Calculated properties

| Crystal | Symmetry | System | Theory | Remark | Result | experimental value |
|---|---|---|---|---|---|---|
| Cd5HgS6 | P3m1 | +1.12% shear strain between [0001] and [11-20] | GGA-PBEsol | - | hole effective mass mh* harmonically averaged over directions 0.269 m₀; strain energy Es 0.140 meV atom⁻¹; tangential stress 0.164 GPa | - |
| GeSe | P63mc | - | r²SCAN | doubtful: it includes the strain energy of another functional's geometry | ΔEf -0.02 eV/atom | GeSe (Pnma): formation enthalpy -50.3 kJ/mol (298.15 K) |
| AsFeNi2O6 | R3 | - | LDA | - | net spin moment 0.51 Bohr magnetons per atom | - |
| YCuOS | Pmm2 | +0.8% biaxial strain in the (001) plane | GGA-PBEsol | - | maximum first-shell S–neighbour separation r_max 2.336 Å | - |
| Ta₃NbTi₂C₆ | No. 6 | - | GGA-PBE | - | ΔEf -0.77 eV/atom | - |
| zincblende MnN | - | +2% isotropic strain within the (110) plane | GGA-PBEsol | - | lowest zone-centre optic mode frequency (negative when imaginary) 488.8 cm^-1 | - |
| Pb₆SSe₃Te₂ | No. 6 | uniaxial strain ε = -1.5% along [001] | GGA-PBEsol | - | calculated Eg 0.25 eV | - |
| Cd₄HgTe₅ | No. 44 | +1.5% strain along [100], no Poisson relaxation | Stillinger-Weber (force field) | - | strain energy Es 1.633 meV atom⁻¹; longitudinal stress in uniaxial tension (+) or compression (−) 1.024 GPa | - |
| SrCaRu₂O₆ | No. 121 | - | r²SCAN | - | DOS within ~0.2 eV of EF 0.804 states/eV per atom | - |
| CuInI₄ | No. 164 | - | LDA | - | ΔEf -0.57 eV/atom | - |
| Co₄NiSi₁₀ | No. 166 | -3% isotropic strain within the (101̄0) plane | GGA-PBE | - | DOS within ~0.4 eV of EF 0.283 states/eV per atom; strain energy Es 22.84 meV atom⁻¹; mean in-plane normal stress in the tension-positive convention -9.780 GPa | - |
| LiVH4 | I41md | - | revPBE | not the ground state | DOS within ~0.4 eV of EF 0.338 states/eV per atom; DOS spin polarization near EF 96.76 %; maximum spin magnetic moment on a single atom 1.719 Bohr magnetons | - |
| Cd₅Hg₃Te₈ | No. 6 | +3% (010) biaxial strain, out-of-plane dimension fixed | Stillinger-Weber (force field) | - | strain energy Es 17.73 meV atom⁻¹; mean in-plane normal stress in the tension-positive convention 2.650 GPa | - |
| PbSi₅N₈ | No. 166 | - | GGA-PBE | - | incompressibility 229 GPa | - |
| InGaTeSe | No. 10 | uniaxial strain ε = +1.6% along [001] | GGA-PBE | - | atomic volume 26.7 Å³ per atom | - |
| HfTiN₂ | No. 123 | - | GGA-PBEsol | doubtful: it includes the strain energy of another functional's geometry | ΔEf -1.91 eV/atom | - |
| fcc Er | - | uniaxial strain ε = -1.6% along [001] | r2SCAN+D4 | - | net spin moment 2.94 Bohr magnetons per atom | unstrained Er (phase not stated): saturation moment per atom 9.1 μB (at ~0 K, easy axis 30° to c) |
| TaW | No. 141 | - | LDA | - | DOS within ~0.4 eV of EF 0.722 states/eV per atom | - |
| CoIr | No. 164 | - | GGA-PBEsol | - | crystal density 16.59 g/cc; mean nearest-neighbour distance 2.518 Å; cell parameter a 2.647 Å; c-axis length 16.57 Å; average of the 12 shortest interatomic distances from the Co site 2.559 Å | - |
| MgFeO₂ | No. 47 | -0.5% isotropic strain within the (001) plane | MACE-MPA-0 (machine-learned potential) | doubtful | atomic volume 10.6 Å³ per atom | - |
| ScNi2In2 | P4/nmm | - | GGA-PBE | - | maximum spin magnetic moment on a single atom 0.000 Bohr magnetons | - |
| W₂PtSi₃ | No. 8 | same cell size and shape as W₂GeSi₃ | WC | - | calculated Eg 0.00 eV | - |
| TaNb₃As₂Bi₂ | No. 25 | uniaxial strain ε = +1.5% along [001] | GGA-PBEsol | - | calculated Eg 0.00 eV | - |
| Mg₂BiCl | No. 160 | - | HSE | - | calculated Eg 0.59 eV | - |